{"formula": "bare amorphous InGaZnO4", "case": "Cl atom (bonded to Ti, and to In of the surface) of intact adsorbed TiCl4, coverage 0.86 per nm²", "xc": "r2SCAN+rVV10", "remark": "one small patch, and a learned potential made the glass", "r(Cl-Ti) [Å]": 2.54, "Cl–In(surf) bond length [Å]": 2.54, "height h above the top non-H atom of the adsorbate-free slab [Å]": 0.4}
{"formula": "a-SiO2 (4.1 OH/nm²)", "case": "surface Si atom (bonded to 3 O, and to C of the adsorbate; 3.5 Å below the adsorbate-free surface's top heavy atom) beside reacted AlEt3 (split into C4H10Al (on O) and C2H5 (on Si)), θ = 0.69 nm⁻²", "xc": "r2SCAN ΔSCF on r2SCAN+rVV10 geometries", "remark": "its lab check passed, but had no case like this; one small patch, and a learned potential made the glass; the surface is metastable, as it has a lower form; other products may be lower", "Si 2p3/2 core-level binding energy (CLBE, from the surface's pre-adsorption vacuum level, aligned to one measured peak) [eV]": 107.99, "XPS chemical shift of Si 2p3/2 from the substrate component [eV]": -0.87, "Si 2p3/2 core-level shift excluding final-state screening, relative to the same line of the substrate [eV]": -0.63, "core-hole screening contribution to the Si 2p3/2 BE shift relative to the substrate signal [eV]": -0.24}
{"formula": "AlCl3 adsorbed on bare Si(100), with buckled dimers (p(2×2))", "case": "coverage 0.85 per nm², intact", "xc": "ωB97M-V//r2SCAN+rVV10", "remark": "the same calculation in r2SCAN+rVV10 missed its lab check; counts from the monomer, though the vapour can be largely dimers", "E_slab+ads − E_slab − E_ads,free [eV]": -2.37}
{"formula": "Ru in place of one N atom in the top plane of the N-terminated ε-TaN(10-11) surface", "xc": "r2SCAN+rVV10 on rescaled rev-vdW-DF2 geometries", "remark": "the same calculation in rev-vdW-DF2 missed its lab check on pure metals", "substitution energy (Ru taken from solid Ru, N returned to gaseous NH3 minus 3/2 H2) [eV]": 2.39, "segregation energy E_seg with respect to the same type of site at a depth of 4.8 Å (negative if this site is favoured) [eV]": -4.78}
{"formula": "Cl-transfer step from adsorbed SiCl4 to the Cu(111) surface, SiCl4* → SiCl3* + Cl*", "xc": "r2SCAN+rVV10//rev-vdW-DF2", "remark": "not checked against measurements", "surface reaction energy ΔE, each adsorbate in its own cell [eV]": -1.01}
{"formula": "gas-phase reaction Mg(C5Me5)2 → Mg(C5Me5) + C5Me5", "xc": "a collision-limit estimate on r2SCAN-D4//PBE0-D3(BJ)", "remark": "not checked against measurements", "upper-bound log10 k(p→∞) at 200 °C, with k in s⁻¹": -10.6, "upper-bound log10 k(p→∞) at 300 °C, with k in s⁻¹": -4.9, "upper-bound log10 k(p→∞) at 400 °C, with k in s⁻¹": -1.0}
{"formula": "Mo", "sg": "Im-3m", "case": "B migration by the interstitial mechanism, path: the lowest for long-range travel", "xc": "RPBE", "migration barrier [eV]": 1.21}
{"formula": "cyclo[C(CHC)CH(O)CHCHCHCH]* + O* → cyclo[C(CHC)CH(O)CCHCHCH]* + OH* on Ru(10-15)", "xc": "harmonic transition-state theory on RPBE//rev-vdW-DF2", "log₁₀(k_1/s⁻¹), forward step, per site with θ = 1 for each adsorbed reactant, T = 200 °C": -9.8, "log₁₀(k_1/s⁻¹), forward step, per site with θ = 1 for each adsorbed reactant, T = 300 °C": -5.9, "log₁₀(k_1/s⁻¹), forward step, per site with θ = 1 for each adsorbed reactant, T = 400 °C": -3.1, "lg(k_rev/s⁻¹) at 300 °C, site-normalised, unit coverages": 3.9}
{"formula": "free-standing (-111) slab of monoclinic (P21/c) HfO2 with 5 cation layers", "case": "ε_xx = ε_yy = +1.5%, clean slab", "xc": "one-shot HSE06 on r2SCAN+rVV10 orbitals and geometries", "remark": "this method missed its lab check; the k-mesh can miss a band edge", "ionization energy (IE) from the bulk VBM to the mean vacuum level of the two faces [eV]": 7.90}
{"formula": "wurtzite Al0.83Sc0.17N with O on 6.25% of the anion sites and compensating vacancies on 2.08% of the cation sites", "case": "stress-free, one quasi-random Al39Sc8N45O3 cell, single domain", "xc": "GGA-PBEsol", "remark": "not checked against measurements", "C11 [GPa]": 316, "C12 [GPa]": 138, "C13 [GPa]": 119, "C33 [GPa]": 240, "C44 [GPa]": 98}
{"formula": "amorphous In-Ga-Zn oxide (In:Ga:Zn = 3:2:1)", "case": "O atom (bonded to 3 Ga at 1.86 to 1.88 Å), defect-free, quenched sample 2", "xc": "HSE06 on r2SCAN geometries", "remark": "such values missed their lab check; a learned potential made the glass", "nuclear quadrupole coupling constant C_Q of ¹⁷O [MHz]": 4.35}
{"formula": "a-Si3N4 with an areal density of 4.3 per nm² for NH2 and 4.3 per nm² for NH", "case": "reaction MoF6 → MoF5* + F* at a full inhibitor layer of acetic acid (bound by AcOH + NH2* → C2H3O2* + NH3; 4.3 per nm²), simulation cell cross-section 1.16 nm²", "xc": "HSE06-D3(BJ)//r2SCAN+rVV10", "remark": "not checked against measurements; from a constrained structure, not a true saddle; its edge-sharing tetrahedra may be unusually reactive; its electronic state is in doubt; one patch of a glass that a learned potential made; the slab has a lower form", "activation energy E_a referenced to the adsorbed state [eV]": 0.31}